Al2InP3 in I-4m2, (001) in-plane biaxial strain of +2%
functional: DFT (PBEsol)
theoretical smallest direct gap: 1.641 eV